First-principles data

gray antimony (Sb) / PBEsol (remark: doubtful) / density of electronic states g(E) within roughly 0.4 eV on either side of the Fermi level 0.172 states/eV per atom
TlTi5Se8 (C2/m), neutral Ti vacancy (site 2 of 3), 28-atom cell / PBE / density of electronic states g(E) within roughly 0.4 eV on either side of the Fermi level 0.604 states/eV per atom
KBi2 (I41/amd, No. 141) / PBEsol (remark: doubtful) / density of electronic states g(E) within roughly 0.4 eV on either side of the Fermi level 0.461 states/eV per atom
Zr2S3Se (P3m1), neutral Se-on-S antisite (site 2 of 3), 24-atom cell / LDA / density of electronic states g(E) within roughly 0.4 eV on either side of the Fermi level 0.261 states/eV per atom
copper cobalt sulfide (I41/amd, No. 141) / r2SCAN / density of electronic states g(E) within roughly 0.4 eV on either side of the Fermi level 0.430 states/eV per atom
TiTaCN (R3m, No. 160), neutral missing titanium atom (v_{Ti}), calculated in a cell of 28 atoms / RPBE / density of electronic states g(E) within roughly 0.4 eV on either side of the Fermi level 0.265 states/eV per atom
PdTaNbS6 (Cm, No. 8) / r2SCAN+D3(BJ) / density of electronic states g(E) within roughly 0.4 eV on either side of the Fermi level 0.109 states/eV per atom
Nb2CAs MAX phase (P63/mmc), B substituting for C, 12.5% B / r2SCAN / density of electronic states g(E) within roughly 0.4 eV on either side of the Fermi level 0.320 states/eV per atom
Fe8PbSbAs2 (I4mm, No. 107) / rSCAN / density of electronic states g(E) within roughly 0.4 eV on either side of the Fermi level 0.538 states/eV per atom / DOS spin polarization near EF -27.37 % / maximum site-projected spin moment 2.763 μB
W4MoC5 (Cm, No. 8), neutral missing carbon atom (v_{C}) (site 4 of 5), calculated in a cell of 30 atoms / vdW-DF-C09 / density of electronic states g(E) within roughly 0.4 eV on either side of the Fermi level 0.251 states/eV per atom
LaTh2Ir3Cd3 (Amm2, No. 38) / PBEsol / density of electronic states g(E) within roughly 0.4 eV on either side of the Fermi level 0.652 states/eV per atom / enthalpy of mixing ΔH_mix from the P-62m end members ThIrCd and LaIrCd -10.35 meV/atom
TaMoS3Se (P3m1, No. 156), phosphorus-on-sulfur substitution (P_{S}) (site 1 of 3), 1 of 12 replaced / vdW-DF-cx / density of electronic states g(E) within roughly 0.4 eV on either side of the Fermi level 0.348 states/eV per atom